With PBEsol, we obtain for Ag2Sb2TeSe (P2_1/c) (superlattice with 2/2 periodicity) a density of states within about 0.4 eV of the Fermi energy of 0.137 states/eV per atom. Calculations on Lu2H2ClI3 (P3m1) with HSE06+D3 yield a density of 6.543 g/cm³, an average distance from each atom to its closest neighbor of 2.603 Å, a lattice parameter a of 3.853 Å, a c of 15.16 Å and a Lu–neighbour distance averaged over the 3 closest atoms of 2.225 Å. Calculations on Cs2CaMgSb2 (P-4m2) with r2SCAN yield a density of 3.954 g/cm³, an average distance from each atom to its closest neighbor of 3.379 Å, a lattice parameter a of 5.187 Å, a c of 8.955 Å and a Cs–neighbour distance averaged over the 9 closest atoms of 4.065 Å. Calculations on ScAlTe3 (Imm2) (superlattice with 1/1 periodicity) with HSE06 yield a cell volume per atom of 39.6 Å³ per atom. With LDA+U, we obtain for L12 TmAl3 a net spin moment of 0.33 Bohr magnetons per atom. With PBEsol+DMFT, we obtain for Ti4PdCu (Cmmm) a largest persistent d-electron local moment in the paramagnet of 0.103 μ_B, a maximum equal-time d-shell moment of 1.672 μ_B and a mass enhancement m*/m of 1.162. Calculations on TaAu3Zn2 (P4/mmm) with r2SCAN yield a density of states within about 0.4 eV of the Fermi energy of 0.363 states/eV per atom. With mTASK, we obtain for EuFCl (P4/nmm) a highest spin moment of any atom of 6.755 μ_B.